DFT results

Ti2InS (space group #160); r²SCAN; basal-plane resistivity due to electron-phonon scattering at 300 K 32.28 μΩ cm; c-axis resistivity due to electron-phonon scattering at 300 K 104.8 μΩ cm; λ_ep 0.348; mean free path l_e of conduction electrons at 300 K 3.881 nm
wurtzite ZnS (space group #186); PET-OMAD-S (machine-learned potential); directionally averaged lattice thermal conductivity κ_L at 300 K 40.98 W/m·K; κ_lat ⊥ c at 300 K 40.93 W/m·K; c-axis phonon thermal conductivity κ_ph at T = 300 K 41.05 W/m·K; orientation-averaged phonon thermal conductivity at 300 K for isotopically pure material 46.54 W/m·K [experiment: ZnS (phase not stated): thermal conductivity = 0.26 W/(cm K) (300 K), thermal conductivity = 0.27 W/(cm K) (300 K, pulse method); ZnS (wurtzite, P63mc): thermal conductivity = 27 W/(m K) (in the basal plane)]
FeSi-type CoSi; GGA-PBEsol; volume per atom 10.5 Å^3/atom
AlTaSe4 (space group #13); GGA-PBEsol; min. optical phonon freq. at Γ (imag. as negative) 56.06 1/cm
CaPtAu2 (space group #123); GGA-PBEsol; ΔE_f -0.57 eV per atom
Sr2Sb2O2S3 (space group #12), -1.2% (001) biaxial strain; GGA-PBEsol (remark: doubtful); ε_s 93.4
MnRh2Sb (space group Fm-3m), on the lattice of MnCo2Sb; r²SCAN; avg. NN distance r_NN 2.587 Å; ⟨d⟩ from the Rh site to its 8 NNs 2.587 Å
BaPtZn2Si (space group #107); HSE; ΔE_f -0.54 eV per atom